hexagonal Sc₂In in P6₃/mmc by r2SCAN -> lightness (L*) 74, colour parameter a* 2, b* (CIELAB color) 4, metric chroma C*ab 5
hexagonal PaPuGa₆ in P6̄m2 by r2SCAN -> lightness (L*) 81, colour parameter a* 1, b* (CIELAB color) 4, metric chroma C*ab 4
Y4N3S in P63/mmc by r2SCAN -> lightness (L*) 37, colour parameter a* 17, b* (CIELAB color) -20, metric chroma C*ab 27
trigonal Y₂ZrRh₃ in P3̄m1 by r2SCAN -> lightness (L*) 72, colour parameter a* 3, b* (CIELAB color) 8, metric chroma C*ab 9
cubic Mg₃W₂Al₁₈ in Fd3̄m by r2SCAN -> lightness (L*) 85, colour parameter a* 1, b* (CIELAB color) 0.00, metric chroma C*ab 1
hexagonal YPtIn in P6̄2m by r2SCAN -> lightness (L*) 76, colour parameter a* -1, b* (CIELAB color) -1, metric chroma C*ab 1
orthorhombic Mg₁₄HfAl in Amm2 by r2SCAN -> lightness (L*) 91, colour parameter a* 1, b* (CIELAB color) 0.00, metric chroma C*ab 1
hexagonal SrIrAl₉ in P6₃/mmc by r2SCAN -> lightness (L*) 83, colour parameter a* 1, b* (CIELAB color) -1, metric chroma C*ab 1